[r²SCAN] In8PdY2 (No. 123): yttrium 4d occupation number per atom = 2.4, yttrium 4d band centre (filled states only, Fermi level at zero) = -2.35 eV, palladium 4d occupation number per atom = 9.3, palladium 4d band centre (filled states only, Fermi level at zero) = -3.77 eV, indium 5s occupation number per atom = 1.1, indium 5s band centre (filled states only, Fermi level at zero) = -5.74 eV